Computed values

ordered In0.5Ga0.5P (P3m1) (under 1.5 GPa pressure) was studied in DFT (PBEsol), where its lattice parameter a equals 3.958 angstrom, its unit-cell edge length c equals 6.557 angstrom, its density ρ equals 4.601 g cm⁻³, its nearest-neighbor distance averaged over all atoms equals 2.390 angstrom, its min. In–1NN distance equals 2.478 angstrom and its largest In–ligand distance in the first coordination shell equals 2.527 angstrom.
Ni2AuCd (P4/mmm) was studied in HSE06 hybrid DFT, where its density of states within about 0.2 eV of the Fermi energy equals 0.358 states/eV per atom and its average electron speed at the Fermi level equals 6.661 10⁵ m/s.
Y2PtAl (Amm2) (fixed La2PtAl cell) was studied in DFT (PBEsol), where its nearest-neighbor distance averaged over all atoms equals 2.794 angstrom and its average distance from the Y site to its 7 nearest neighbors equals 3.205 angstrom.
Within DFT (PBEsol), ordered Ga0.5Al0.5N (P2/m) is found to have a ΔH_f of -0.74 eV per atom.